Cr1 Cu2 S4 [#121], free-standing 2D crystal, 1L nanosheet by optB88-vdW => electron affinity 5.18 eV
Br1 Cl5 Rb2 V1 [#107], In dopant on a vanadium site, 1 out of 4 by PBEsol => substitution energy 1.03 eV